Simulation summary

* Si: the Si(001) surface with 1 N, 1 O and 1 Si added, structure 9f1f5d: PBEsol E_rel (start = 0) -1.26 eV
* HfO2: polar orthorhombic HfO2 with 2 La and 2 H added, and 2 Hf and 1 O removed, in charge state −2, structure ce5ac7: DFT-r2SCAN E_rel (start = 0) -1.14 eV